Task: estimate the GFN1-xTB (tight binding) result for a neutral Ge-on-Si antisite (next to 1 Ge and 3 Si) in SnSi3Ge4 (Pm) (32-atom cell).
Answer: theoretical gap between filled and empty levels 0.023 eV

Task: estimate the PBEsol result for a (110) slab of gallium phosphide (thickness ~10 Å, N replacing the outermost P atoms).
Answer: work function 4.94 eV

Task: estimate the PW91 result for the (010) surface of InSn (C2/m) (10.1 Å film).
Answer: density of states within about 0.2 eV of the Fermi level 0.522 states/eV per atom

Task: estimate the PBEsol result for the point defect Y_Zr in HZO (Pmmn, No. 59) (1 of 8 replaced).
Answer: lattice constant a 3.594 Å, lattice constant b 3.589 Å, lattice constant c 10.34 Å, mean distance from the doped site to its 4 nearest neighbours 2.207 Å and change in volume per atom 0.894 %

Task: estimate the r2SCAN result for a (111) slab of L12 hafnium trialuminide (16.4 Å slab).
Answer: density of states within about 0.2 eV of the Fermi level 0.354 states/eV per atom

Q: What does PBEsol give for a (100) slab of Sc3CoC4 (scandium cobalt carbide) (Immm, No. 71) (5.1 Å slab)?
A: The surface energy is 2.52 J/m2.

Q: What does PBEsol give for BaSrTiSnO6 (I-4, No. 82)?
A: The lattice constant a is 5.665 Å and the lattice constant c is 8.055 Å.

Q: What does PET-OMAD-S (machine-learned potential) give for HfNbAlC (hafnium niobium aluminum carbide) (P-3m1, No. 164)?
A: The bulk modulus is 142 GPa.